DFT results

Ga2BAs3 in Imm2, (010) biaxial strain, ε = -1%; MACE-MPA-0 (machine-learned potential); volume per atom: 20.0 Å³/atom
AlScGa2O6 in P1, (100) biaxial strain, ε = +0.5%; GGA-PBEsol (remark: doubtful); hole effective mass mh* harmonically averaged over directions: 3.355 mₑ
alpha-quartz SiO2, -3% (0001) biaxial strain, out-of-plane dimension fixed; GGA-PBE; lowest zone-center optical phonon frequency (negative if imaginary): 129.9 cm⁻¹
Pb4SSe2Te in C2/m; HSE; theoretical VBM–CBM gap: 0.84 eV
WNb3O8 in C2/m, +1.5% axial strain in the [010] direction; GGA-PBEsol; strain energy Es: 2.174 meV atom⁻¹; uniaxial stress (+ tensile, − compressive): 4.013 GPa
InSc2N3 in C2/m; GGA-PBE; volumetric mass density: 5.672 g/cc; mean distance to the closest neighbouring atom: 2.257 Å; lattice constant a: 16.78 Å; lattice parameter b: 3.253 Å; lattice parameter c: 5.596 Å; lattice angle β of the conventional cell: 108.9 degrees
H2CdO2 in P3m1; DFT-LDA; theoretical minimum direct energy gap: 1.696 eV
Bi2Si3O9 in P63/m; MACE-MPA-0+D3(BJ) (machine-learned potential); formation energy: -2.49 eV/atom